DFT results

We ran r²SCAN+SOC on a lutetium atom occupying a uranium lattice site in tetragonal UFeC₂ (P4/nmm) (1 of 8 replaced) and found that its mean density of states in a window of roughly ±0.4 eV centred on E_F is 1.017 states/eV per atom.